First-principles data

| formula | symmetry | system | theory | calculated band gap [eV] |
|---|---|---|---|---|
| YSc₂S₃(112̄0) slab | P3̄m1, #164 | 5.6 Å film | DFT-r2SCAN | 0.0 |
| Zr₆GaBi₂(101̄0) slab | P6̄2m, #189 | 6.6 Å film | DFT-r2SCAN | 0.0 |
| inverse Heusler Mn2CoSi | F-43m | - | DFT-PBEsol | 0.0 |
| CaIr₂SiGe | I4mm, #107 | - | DFT-r2SCAN | 0.0 |
| ordered Cu₂Zn₀.₅Cd₀.₅SnS₄ | C2, #5 | - | DFT-HSE06 | 1.4 |
| ZrCuSn(112̄0) slab | P6₃mc, #186 | 6.6 Å film | HISS | 0.0 |
| Mg₂BiN | R3̄m, #166 | - | DFT-HSE06 | 0.0 |
| Ba₂MgAsSb | Cmc2₁, #36 | - | DFT-r2SCAN | 1.2 |